Calculated properties

Q: What does HSE12s give for PdAu₃Cu₂Sn₈ [Pm] (remark: doubtful: it includes the strain energy of another functional's geometry)?
A: The mixing energy relative to Pd₂CuSn₄ and Au₂CuSn₄ in the R3̄m structure is -2.480 meV atom⁻¹.